DFT results

Within PBEsol+DMFT, Fe$_{3}$Al (Fm-3m) is found to have a largest paramagnetic-state d-shell local moment at long times of 2.211 μ_B and a largest instantaneous d-shell magnetic moment of 2.539 μ_B.